| crystal | symmetry | functional | lowest zone-centre optic mode frequency (negative when imaginary) [cm⁻¹] |
|---|---|---|---|
| monoclinic CoSbS$_4$ | C2/m, No. 12 | r2SCAN+rVV10 | 128.3 |
| CaMgSn | P63mc | PET-OMAD-S (machine-learned potential) | 84.51 |